{"formula": "HfSn2O4", "sg": "P21/c", "xc": "r2SCAN+rVV10", "magnetic moment [μB/atom]": 0.00}
{"formula": "W2Pt2C", "sg": "P-3m1", "xc": "r2SCAN", "formation energy [eV/atom]": -0.01}
{"formula": "AlInRh2", "sg": "P4/mmm, no. 123", "case": "(103) facet", "xc": "r2SCAN+rVV10", "work function [eV]": 4.64}
{"formula": "BeS", "sg": "R3m, no. 160", "xc": "HSE06+D3", "calculated least direct gap [eV]": 5.92, "density [g/cm³]": 2.47, "energy above competing phases [meV/atom]": 6, "lab value": "BeS (ZnS type, F-43m): density = 2.36 g/cm³"}
{"formula": "O88PtSr7Ta32", "sg": "P1, no. 1", "case": "non-spin-polarized", "xc": "r2SCAN", "formation energy [eV/atom]": -3.15}
{"formula": "Al2CaO6Th", "sg": "P21/m, no. 11", "xc": "r2SCAN", "density [g/cm³]": 6.67, "energy above competing phases [meV/atom]": 28, "cohesive energy [eV/atom]": 6.78}
{"formula": "CsGe4Ir4Th", "sg": "P4/nmm, no. 129", "xc": "PBEsol", "formation energy [eV/atom]": -0.54}
{"formula": "Al8Lu3Sc", "sg": "R3m, no. 160", "xc": "r2SCAN", "magnetic moment [μB/atom]": 0.00}
{"formula": "GaLi2Pt", "sg": "F-43m, no. 216", "xc": "r2SCAN", "density [g/cm³]": 8.51, "energy above competing phases [meV/atom]": -46, "cohesive energy [eV/atom]": 3.61, "states at Fermi level [per eV per atom]": 0.33}
{"formula": "F7NbSc", "sg": "P42nm, no. 102", "case": "element: F, temperature: 800, vacancies: 0", "xc": "PET-OMat corrected by BEEF-vdW, by classical dynamics", "log10 of F's tracer diffusion coefficient (or its upper limit) at 800 K in the perfect crystal, in dynamics under a potential corrected by DFT [cm²/s]": -5.46, "log10 of F's ionic conductivity (or its upper limit) at 800 K in the perfect crystal, in dynamics under a potential corrected by DFT [S/cm]": -0.42}
{"formula": "Cl3GeTl", "sg": "Pna21, no. 33", "xc": "r2SCAN+rVV10", "formation energy [eV/atom]": -1.08}
{"formula": "CoMo3Ti4", "sg": "R-3m, no. 166", "case": "(01-18) facet", "xc": "r2SCAN", "surface energy [J/m2]": 2.32}
{"formula": "Au4In5Sn2Y", "sg": "P-42m, no. 111", "xc": "PBEsol", "bulk modulus [GPa]": 75}
{"formula": "Br6Cs2NaY", "sg": "R-3m, no. 166", "case": "(01-12) facet", "xc": "r2SCAN", "ionization potential [eV]": 6.34}
{"formula": "N5Ta3", "sg": "Cmcm, no. 63", "xc": "r2SCAN", "density [g/cm³]": 9.95, "energy above competing phases [meV/atom]": -114, "cohesive energy [eV/atom]": 7.25, "lab value": "density = 9.85 g/cm³"}
{"formula": "HfLaN2", "sg": "R-3m, no. 166", "xc": "r2SCAN", "surface energy of the lowest termination of the easiest face [J/m²]": 1.10, "work function of the lowest termination of the easiest face [eV]": 1.71}
{"formula": "AsFeO3", "sg": "C2/m, no. 12", "xc": "r2SCAN+U", "magnetic moment [μB/atom]": 0.00}
{"formula": "RaNi2P4", "sg": "Immm", "case": "(110) surface, no spin", "xc": "r2SCAN", "surface energy [J/m2]": 0.63}
{"formula": "Ta2MoPb", "sg": "P4/nmm", "xc": "r2SCAN", "magnetic moment [μB/atom]": 0.00}
{"formula": "MoO6Te", "sg": "P2/c, no. 13", "xc": "r2SCAN+U", "density [g/cm³]": 5.50, "energy above competing phases [meV/atom]": 15}
{"formula": "AuLaO", "sg": "P4/nmm, no. 129", "xc": "r2SCAN", "magnetic moment [μB/atom]": 0.00}
{"formula": "CCr2N", "sg": "P-6m2, no. 187", "xc": "r2SCAN", "remark": "the magnetic order is undecided", "magnetic moment [μB/atom]": 0.12}
{"formula": "kappa-GeHf9Mo4", "case": "(10-10) facet", "xc": "r2SCAN", "surface energy [J/m2]": 2.12}
{"formula": "K5Pd7Sc5Te19", "sg": "Pm", "xc": "r2SCAN+rVV10", "density [g/cm³]": 5.80, "energy above competing phases [meV/atom]": 36, "cohesive energy [eV/atom]": 3.85, "states at Fermi level [per eV per atom]": 0.29}
{"formula": "C12Hf18Te5", "sg": "P-31m, no. 162", "xc": "r2SCAN", "calculated band gap [eV]": 0.00}
{"formula": "Be49C17N10", "sg": "F-43m, no. 216", "xc": "r2SCAN", "density [g/cm³]": 2.55, "energy above competing phases [meV/atom]": 41, "cohesive energy [eV/atom]": 5.34}
{"formula": "CsSrRu2Rh2As4", "sg": "P-4m2", "xc": "r2SCAN", "formation energy [eV/atom]": -0.77}
{"formula": "Mg4PoSe3", "sg": "R-3m, no. 166", "xc": "r2SCAN", "density [g/cm³]": 5.02, "energy above competing phases [meV/atom]": 73, "cohesive energy [eV/atom]": 3.30}
{"formula": "HgMo2Te4", "sg": "P-3m1, no. 164", "xc": "HSE06+D3", "calculated least direct gap [eV]": 1.44, "calculated band gap with spin-orbit coupling [eV]": 0.94, "density [g/cm³]": 9.10, "energy above competing phases [meV/atom]": 16}
{"formula": "O3SeSr", "sg": "P21/m, no. 11", "case": "(001) facet", "xc": "band alignment in G0W0 (on r2SCAN's bands)", "remark": "about 0.5 eV more on a face of like energy", "ionisation energy by G0W0 at the most stable face [eV]": 7.31, "electron affinity by G0W0 at the most stable face [eV]": 0.95}
{"formula": "InNaS4Se2Sn2", "sg": "C2/m, no. 12", "xc": "r2SCAN+rVV10", "volume [Å³/atom]": 25.1}
{"formula": "N5NbTi4", "sg": "I4/mmm, no. 139", "xc": "r2SCAN", "formation energy [eV/atom]": -1.77}